Calculated properties

compound, symmetry, system, functional, remark, result
amorphous InGaZnO₄ quenched at 3 K/ps, -, "Ga atom (bonded to 4 O; 3.69 Å from the defect) at an O vacancy holding one H (charge -1; as H on metal; the missing O was bonded to 1 In, 1 Ga and 1 Zn; nearest metals Zn at 1.7 Å, In at 2.0 Å, Ga at 2.6 Å, Ga at 3.4 Å and Ga at 3.6 Å)", r²SCAN, "not checked against measurements; a learned potential made the glass; metals trap two of the electrons, and in HSE06 such forms are almost never as stable as charge +1; without the cell's charged background, about 0.2 eV higher per unit of positive charge; with the core hole its sign may differ", initial-state chemical shift of the Ga 1s binding energy from its mean in the defect-free film -0.18 eV; initial-state Ga 1s core-level shift (CLS) from the same atom's binding energy in the pristine structure -0.04 eV
amorphous ternary oxide containing gallium and zinc in a mole ratio of 5 to 1, -, "O atom (bonded to 1 Ga and 2 Zn; 3.33 Å from the defect) at an O vacancy (charge 0; the missing O was bonded to 2 Ga and 1 Zn; nearest metals Ga at 1.2 Å, Ga at 1.6 Å, Zn at 2.5 Å, Ga at 3.1 Å and Ga at 3.3 Å)", r²SCAN, such values missed their lab check; a learned potential made the glass, ¹⁷O quadrupole coupling constant (C_Q) 5.01 MHz; electric-field-gradient (EFG) asymmetry η 0.46
ZrSiO₄ (zirconium silicate), I4₁/amd, vanadium dopant on a Zr site, DD-RSH-CAM, less sure for a partly filled d or f shell; the carriers may be the host's own; a charge may not be stable; this method missed its lab check, (2-/3-) triple acceptor level above the valence band 7.65 eV; (2-/3-) triple acceptor level below the conduction band 0.34 eV
excess oxygen atom in a-Ni₅₀Zr₅₀, -, "one simulation cell, top saddle of the lowest-energy percolating diffusion path, with Ni at 1.92 Å and Zr at 2.06, 2.10, 2.17 Å, ZPE neglected", r²SCAN, "not checked against measurements; a site's energy may be too low, if the glass itself settled; a most stable site has a host atom moved to another place, and a lower one may have been missed; for H in metallic glasses such barriers are mostly above the measured ones; a learned potential made the glass", energy barrier to diffusion E_diff 1.90 eV
oxidative reaction of H₂SO₅ with the Si–H bond of Si(GeH₃)₃–H (a molecular model of SiGe) in aqueous medium, -, "+3 explicit H2O, [preassociated etchant] = 1 M, one-step oxidation", ωB97M-V/SMD//B3LYP-D4, this method missed its lab check, ΔE_elec of the reactant complex vs. separated reactants -27.5 kJ mol⁻¹; Eel(product complex) − Eel(separated reactants) -460.1 kJ mol⁻¹
m-hafnium oxide, -, "Sc dopant on a Hf site (Sc_Hf), q = +1, S = 1, approximate C1 symmetry", PBEsol on HSE06 geometries, "a lower, rearranged state exists", total spin-up minus spin-down population of the Hf atoms -0.05 electrons; total spin-up minus spin-down population of the O atoms 2.07 electrons; total spin-up minus spin-down population of the Sc atoms -0.01 electrons
dimerized Si₀.₅Ge₀.₅(100)-(2×1) with all dimer atoms singly capped by fluorine, -, "etch step H(g) → H (on the site's neighbour Ge), with the surface's Ge-Ge parted (the first reaction of H• near the Ge-Ge back bond of (*Ge)(*Si)(*SiF)GeF), near the site: one Ge that starts bonded to Si at 2.37, Ge at 2.43, Ge at 2.45 and Ge at 2.45 Å, 1.22 nm² cell", HSE06-D3(BJ)//r2SCAN+rVV10, not checked against measurements; one random arrangement of the alloy, relative energy of the product (separated reactants = 0) -0.97 eV
amorphous ternary oxide containing indium and gallium in a mole ratio of 2 to 1, -, "In atom (bonded to 7 O; to 6 O without the defect; 2.63 Å from the defect) at interstitial H (charge -1; as a hydroxyl; nearest metals In at 2.6 Å, In at 2.6 Å, Ga at 2.8 Å, Ga at 2.9 Å and In at 2.9 Å)", r²SCAN, "not checked against measurements; a learned potential made the glass; it may ionize in a larger cell; metals trap two of the electrons, and in HSE06 such forms are almost never as stable as charge +1; includes a lasting rearrangement of the glass; without the cell's charged background, about 0.2 eV higher per unit of positive charge; with the core hole its sign may differ", initial-state chemical shift of the In 1s binding energy from its mean in the defect-free film -0.53 eV; initial-state In 1s core-level shift (CLS) from the same atom's binding energy in the pristine structure -0.07 eV
zinc-blende boron nitride, -, "defect pair of a Mg dopant on a B site and a C dopant on a N site (Mg_B–C_N), charge +1, spin 1/2, about C1 symmetry, nucleus: N with 3 B at 1.52 to 1.53 Å and 1 Mg at 1.93 Å, with the most spin", HSE06, probably depends on the cell's size, isotropic ¹⁴N hfcc 16.0 MHz; ¹⁴N anisotropic hyperfine constant b (A∥ = a + 2b) 21.7 MHz; CQ(¹⁴N) 0.87 MHz; EFG asymmetry (Vxx − Vyy)/Vzz 0.27; Voronoi spin population of the atom 0.382 electrons; atomic s spin population ρs (PAW sphere) 0.011 electrons
"amorphous multicomponent oxide with In, Ga and Zn cations in a mole ratio of 1:4:1", -, "In atom (with a share of the trapped electrons; neighbours O at 2.08, 2.11, 2.26 and 2.34 Å; nearest metal Ga at 2.62 Å; 5.64 Å from the defect) at interstitial H (charge -1; as a hydroxyl; nearest metals Zn at 2.4 Å, Ga at 2.4 Å, Ga at 2.4 Å, Ga at 2.5 Å and Ga at 2.7 Å)", LAK on r2SCAN geometries, "such values missed their lab check, which had only other elements; a learned potential made the glass; metals trap two of the electrons, and in HSE06 such forms are almost never as stable as charge +1; includes a lasting rearrangement of the glass", ¹¹⁵In NQCC (C_Q) -324 MHz; electric-field-gradient (EFG) asymmetry η 0.76
Ti, P63/mmc, He migration by the interstitial mechanism, RPBE on rescaled r2SCAN geometries, not checked against measurements, classical energy barrier to three-dimensional migration (no ZPE) 0.32 eV; migration energy Em for three-dimensional diffusion including r2SCAN ZPE 0.26 eV
substitutional N on an O site near the amorphous SiO₂/amorphous InGaZnO₄ interface, -, "3.0 Å into the amorphous InGaZnO4 from interface 1, at a site bonded to 1 Ga + 1 In + 2 Zn, Fermi level at the VBM of amorphous InGaZnO4, against N2 molecules and O2 molecules", HISS, one site in one model; includes a wider rearrangement of the stack; not converged with the cell's size; an unsure charge correction; not checked against measurements, formation energy (q = +5) -9.60 eV; formation energy (q = +4) -5.99 eV
amorphous Si₃N₄ terminated with 4.3 F atoms and 4.3 NH groups per nm², -, "etch step (*N)3SiF + CH3F(g) → (*N)2SiF2 + *N(CH3) (CH3F breaking the Si-N back bond), at the silicon atom that originally has one 1.58 Å Si-F bond and 1.73, 1.77 and 1.80 Å Si-N bonds, losing the 1.80 Å bond, 1.16 nm² per cell", RPBE//r2SCAN+rVV10, "not checked against measurements; one patch of a glass that a learned potential made; one site of one small amorphous model; the surface is metastable, as it has a lower form", binding energy of the reactant to the surface (negative if bound) -0.02 eV
bare α-Al2O3(0001), -, "F atom (bonded to Ta, and to Al of the surface; one of 3 alike) of intact adsorbed TaF5, coverage 0.73 per nm²", HSE06 ΔSCF on r2SCAN+rVV10 geometries, not checked against measurements, F 1s core-level shift vs. the mean of the 5 F atoms bonded to Ta in gas-phase TaF₅ -1.80 eV
TaC (tantalum carbide), Fm3̄m, "freestanding [111]-oriented nanowire, 0.43 nm in diameter,, 10-atom Ta₅C₅ repeat unit", RPBE on rescaled r2SCAN geometries, "partly reconstructed from the ideal cut; run without spin, though it may be magnetic", DOS at EF 0.320 states/(eV atom)
interstitial hydrogen near the interface between amorphous Al₂O₃ and monolayer WSe₂, -, "at a depth of 0.4 Å inside the single-layer WSe₂ measured from interface 2, with 1 O bond(s) in the +1 charge state and 1 Al bond(s) in the -1 charge state", TASK, one site in one model; one charge is only metastable; includes a wider rearrangement of the stack; not converged with the cell's size; its depth differs with its charge; the same calculation in HSE06 missed its lab check, thermodynamic charge transition level ε(+1/0) relative to the valence band maximum of monolayer WSe₂ 2.25 eV
uncharged 180° domain wall in a CuInP2S6-type monolayer of CuSbP2S6, -, "started between two rows of mobile ions, two walls per 4 cells", PBEsol, "not checked against measurements; the wall may be at a saddle, and functionals differ widely", "domain-wall energy per unit length (negative when stripes are favoured) -4.85 meV/Å; DW width, steepest-gradient estimate between rows 5.6 Å; polar displacement ratio u_max/u0 (peak between walls over uniform layer) 0.97"
dissociation of adsorbed CH₂CCH into CH₂CC* and H* on Al-terminated Ni₂Al₃(101̄1), -, -, optB88-vdW//rev-vdW-DF2, the same calculation in rev-vdW-DF2 missed its lab check, activation barrier relative to the adsorbed reactant 1.55 eV
Mo₂C (dimolybdenum carbide), Pbcn, "nitrogen trapped by the molybdenum vacancy, N neighboring 5 Mo, matrix C moved off the regular sites, counting the energy to form the vacancy, NH₃ as N source and H₂ as by-product, removed Mo sent to its elemental reservoir", PBEsol on rescaled r2SCAN geometries, not checked against measurements, solution energy without ZPE correction 3.46 eV; solution energy E_sol with r²SCAN ZPE 3.05 eV
hydroxyl-terminated hexagonal La₂O₃(0001) with a surface OH density of 10.0 nm⁻², -, "band of the bend of OH bonded to three La (mixed with the bend of OH bonded to two La; the 3rd highest in wavenumber of 3 such; 5 modes per cell) at the reacting site before the step O-H* + MoO2Cl2 → O-MoO2Cl* + HCl, cell area 1.2 nm²", r2SCAN+rVV10, "one of several forms of this termination; less sure, as it couples to atoms that were held", relative weight of the specified vibration in the band 75 %
alpha-quartz silica, P3₂21, "defect pair of K in an interstitial position and a B dopant on a Si site (Kᵢ–B_Si), charge +1, spin 1/2, about C1 symmetry, nucleus: O with 2 Si at 1.59 to 1.62 Å, 2.6 Å from the atom with the most spin", r2SCAN on HSE06 geometries, -, oxygen-17 quadrupole coupling constant (QCC) -4.54 MHz; Voronoi spin population of the atom 0.026 electrons
B4 zinc oxide, -, "vanadium dopant on a Zn site, charge +1, spin 1, about C3v symmetry, nucleus: V with 4 O at 1.91 to 1.92 Å, part of the defect and with the most spin", HSE06, "transition-metal guests' couplings missed their lab check; the orbital term is left out, and may be large", A(⁵¹V) principal value (smallest in magnitude) -99.9 MHz; principal ⁵¹V hyperfine coupling constant of intermediate magnitude -121 MHz; largest-magnitude principal value of the ⁵¹V hyperfine tensor -121 MHz; core-electron contribution to the ⁵¹V Fermi contact coupling -232 MHz
an O vacancy near the interface of amorphous La2O3 on amorphous SiO2, -, "3.1 Å into the amorphous La2O3 from interface 1, at a site bonded to 4 La", TASK, one site in one model; shallow levels aren't counted; a charge may be bound only by the small cell; a lower structure may be missing, stable charge state at the a-La₂O₃ VBM 2 e; charge state of lowest formation energy at the conduction band minimum of amorphous La₂O₃ -2 e
the second transition state in the aqueous cleavage of the W-O bond of WO2(OH)-OWO2OH (a cluster model of WO3) by HF2⁻, -, "3 further explicit waters, etchant at 1 mol/L, a path on which the metal first binds the new group; at this point: W-F forms and H transfer", ωB97M-V/SMD//B3LYP-D4, -, bond order (Wiberg) of the nascent W–F bond 0.05
NbC (niobium carbide), Fm3̄m, "Sb dopant on a C site (Sb_C), chemical-potential range limited by precipitation of the pure elements or by vacancies forming spontaneously, without other compounds as competing phases", optB86b-vdW on r2SCAN geometries, not checked against measurements, "defect formation energy of dissolved Sb, Nb-rich chemical potentials, bulk Sb reference 6.83 eV; defect formation energy of dissolved Sb, C-rich chemical potentials, bulk Sb reference 6.95 eV"
"α-In₂Se₃-type monolayer Al₂SSe₂ (Se-Al-S-Al-Se, bottom to top)", -, "relaxed from polar initial positions, fourfold metal on the lower side, sixfold on the upper", r2SCAN+rVV10, not checked against measurements, "distance between the top and bottom atomic planes 6.01 Å; out-of-plane offset of the central anion from the metals' mean height, positive upward 0.341 Å; out-of-plane polarization P_2D (positive upward) -18.43 pC/m; electrostatic potential offset of the upper vacuum from the lower vacuum -2.081 V"
Si₂N₂O (disilicon dinitride oxide), Cmc2₁, "Cu dopant on a Si site (Cu_Si), total spin moment of 1 μB in the -2 charge state and 0 μB in the -3 charge state", r²SCAN, such energies were too low in their lab check, "vertical emission energy for radiative capture of an electron by the defect in charge state -2 0.12 eV; E_opt (vertical), electron photoionization to the conduction band from charge -3 1.75 eV; vertical emission energy for radiative hole capture at charge state -3 3.88 eV; vertical photoionization energy for hole emission from charge state -2 5.51 eV"
(100) surface of LiF, -, "ligand transfer F* + SiFCl3 → Cl* + SiF2Cl2, which hands Cl to a top Li atom (originally bonded to 5 F), 1.18 nm² surface cell", transition-state theory on HSE06-D3(BJ)//r2SCAN+rVV10, r2SCAN+rVV10 missed its lab check on barriers; a lower path may exist; the saddle may be that of another motion, "log10 of the gas-surface reaction rate per open site in s⁻¹ at 1 Torr and 150 °C, gas phase as the initial state -2.7; log10 of the gas-surface reaction rate per open site in s⁻¹ at 1 Torr and 250 °C, gas phase as the initial state -2.1; log10 of the gas-surface reaction rate per open site in s⁻¹ at 1 Torr and 350 °C, gas phase as the initial state -1.6; base-10 logarithm of the forward rate constant in s⁻¹ at 150 °C, with the adsorbed state as the initial state 2.1; base-10 logarithm of the forward rate constant in s⁻¹ at 250 °C, with the adsorbed state as the initial state 3.9; base-10 logarithm of the forward rate constant in s⁻¹ at 350 °C, with the adsorbed state as the initial state 5.2"
amorphous ternary oxide containing indium and gallium in a mole ratio of 1 to 2, -, "Ga atom (bonded to 4 O; 2.48 Å from the defect) at interstitial H (charge -1; as a hydroxyl; nearest metals Ga at 2.4 Å, Ga at 2.5 Å, Ga at 2.8 Å, In at 2.9 Å and In at 3.2 Å)", HSE06 on r2SCAN geometries, "such values missed their lab check; a learned potential made the glass; metals trap two of the electrons, and in HSE06 such forms are almost never as stable as charge +1; includes a lasting rearrangement of the glass; the sign means little, as η is near 1", ⁷¹Ga quadrupolar coupling constant C_Q -15.2 MHz
IrO₂ (iridium oxide), P4₂/mnm, Os dopant on an Ir site (Os_Ir), optB86b-vdW on r2SCAN geometries, not checked against measurements, heat of solution of osmium (references: bulk Os and bulk Ir) -0.56 eV
Cu(CH₃N(CH₂)CH₂CH(CH₃)O)* → Cu* + CH₃N(CH₂)CH₂CH(CH₃)O* on the Al/Cu-terminated θ-CuAl₂(101) surface, -, -, harmonic transition-state theory on r2SCAN+rVV10//rev-vdW-DF2, the same calculation in rev-vdW-DF2 missed its lab check on barriers; the surface itself rearranges; an earlier saddle may be higher, "log10(kf/s⁻¹) at 200 °C 5.2; log10(kf/s⁻¹) at 300 °C 6.5; log10(kf/s⁻¹) at 400 °C 7.4; log10 of the reverse rate constant in s⁻¹ at 300 °C, per site at unit coverages 7.6"
bare RuAl(110) surface, -, "ordered monolayer of the phosphonic acid C4H11O3P (R-PO(OH)2 → RPO3* + H2, R = butyl)", r2SCAN+rVV10 on rev-vdW-DF2 geometries, "not checked against measurements; r2SCAN+rVV10's magnetism here may be an artefact; a small difference, which magnifies errors; at one density or more, the molecules pull a cation off the surface, and may etch it", differential reaction energy per molecule from 3.19 to 3.99 molecules/nm² (negative = favorable) 0.8 eV